Relaxed structures from a DFT study of Ni on Se's site in free-standing monolayer 2H-MoSe2

They can include metastable forms and reference structures, such as a clean host or a free molecule. Learned potentials proposed many of the starting structures, and made any amorphous part.

A slab (Mo36NiSe71, charge -2, net moment 2 μB), relaxed in rev-vdW-DF2:
108
Lattice="19.8217 0 0 -9.9108 17.1661 0 0 0 19" pbc="T T F"
Se 0 1.908 7.778
Se 3.333 1.897 7.791
Se 16.488 1.897 7.791
Se -1.658 4.799 7.791
Se 1.658 4.799 7.791
Se 0 7.648 7.844
Se -8.235 16.192 7.791
Se -4.939 16.203 7.845
Se 4.939 16.203 7.845
Se 8.236 16.192 7.792
Se 6.617 1.903 7.859
Se 9.911 1.906 7.876
Se 13.205 1.903 7.859
Se 4.955 4.768 7.86
Se 8.259 4.767 7.878
Se 11.562 4.767 7.878
Se 14.867 4.768 7.86
Se -3.305 7.64 7.858
Se 3.305 7.64 7.858
Se 6.606 7.631 7.878
Se 9.911 7.63 7.885
Se 13.216 7.631 7.878
Se -4.954 10.492 7.875
Se -1.651 10.499 7.865
Se 1.651 10.499 7.865
Se 4.954 10.492 7.875
Se 8.258 10.491 7.878
Se 11.564 10.491 7.878
Se -6.599 13.346 7.859
Se -3.296 13.348 7.865
Se 3.296 13.348 7.865
Se 6.599 13.346 7.859
Se 0 13.352 7.869
Se 9.911 13.352 7.86
Se -1.645 16.208 7.865
Se 1.645 16.208 7.865
Mo 1.677 2.875 9.425
Mo 18.144 2.875 9.425
Mo 9.912 17.138 9.425
Mo 3.306 -0.001 9.491
Mo 16.516 0 9.491
Mo 4.948 2.844 9.512
Mo 14.874 2.844 9.512
Mo 8.256 2.856 9.545
Mo 11.566 2.856 9.545
Mo -3.285 5.725 9.511
Mo 0 5.724 9.491
Mo 3.285 5.725 9.512
Mo 6.601 5.719 9.541
Mo 13.221 5.719 9.541
Mo -4.949 8.583 9.544
Mo -1.648 8.59 9.528
Mo 1.649 8.59 9.528
Mo 4.95 8.583 9.544
Mo -6.604 11.45 9.545
Mo -3.298 11.447 9.542
Mo 0 11.446 9.54
Mo 3.299 11.447 9.542
Mo 6.604 11.45 9.545
Mo 9.911 11.451 9.541
Mo -8.248 14.32 9.512
Mo -4.947 14.304 9.529
Mo -1.65 14.304 9.54
Mo 1.65 14.304 9.54
Mo 4.947 14.305 9.529
Mo 8.249 14.32 9.512
Mo -3.299 17.16 9.529
Mo 0 17.161 9.542
Mo 3.299 17.16 9.529
Mo 9.911 5.719 9.552
Mo 8.256 8.585 9.552
Mo 11.566 8.585 9.552
Ni 0.001 1.909 10.937
Se 3.23 1.902 11.161
Se 6.584 1.9 11.202
Se 9.911 1.902 11.215
Se 13.237 1.9 11.202
Se 16.591 1.902 11.161
Se -1.61 4.707 11.159
Se 1.61 4.707 11.16
Se 4.925 4.752 11.186
Se 8.249 4.763 11.216
Se 11.573 4.763 11.216
Se 14.896 4.752 11.186
Se -3.286 7.614 11.202
Se 0 7.611 11.184
Se 3.286 7.614 11.202
Se 6.597 7.624 11.216
Se 9.911 7.63 11.222
Se 13.224 7.624 11.216
Se -4.951 10.493 11.214
Se -1.649 10.486 11.21
Se 1.649 10.486 11.21
Se 4.951 10.493 11.214
Se 8.259 10.502 11.216
Se 11.563 10.502 11.216
Se -6.612 13.375 11.202
Se -3.305 13.356 11.211
Se 0 13.351 11.212
Se 3.306 13.356 11.211
Se 6.613 13.375 11.202
Se 9.911 13.386 11.186
Se -4.971 16.222 11.185
Se -1.657 16.212 11.211
Se 1.657 16.212 11.211
Se 4.972 16.222 11.185
Se -8.291 16.279 11.16
Se 8.292 16.28 11.16
